1. KMg₄P₃ in R3̄m: DFT (r2SCAN) heat of formation -0.8 eV atom⁻¹
2. TaPd₂ in I4/mmm: MACE-MPA-0 (machine-learned potential) heat of formation -0.5 eV atom⁻¹
3. HfRhBi in F4̄3m: DFT (r2SCAN) heat of formation -0.7 eV atom⁻¹
4. Ca₅As₈ in C2/m: LAK (remark: doubtful: it includes the strain energy of another functional's geometry) heat of formation -0.9 eV atom⁻¹